When tetragonal Co5Al4Pb in #123 is calculated with r2SCAN, the enthalpy of formation is -0.20 eV atom⁻¹.
We ran HSE06 on trigonal Zn2In3 in #164 and found that its computed Eg is 0.00 eV.
When tetragonal BeZn4S5 in #119 (ε_biax = -1.2% in the (001) plane) is calculated with PBEsol, the minimum optical phonon frequency ω_min at the Γ point (imaginary modes negative) is 70.27 1/cm, the mean high-frequency relative permittivity is 5.966, the static refractive index n(0) averaged over directions is 2.443 and the birefringence n∥ − n⊥ relative to the optic axis is 0.035.
When orthorhombic NbZr3N4 in #47 (constrained to the HfZr3N4 lattice) is calculated with HSE06, the computed Eg is 0.00 eV.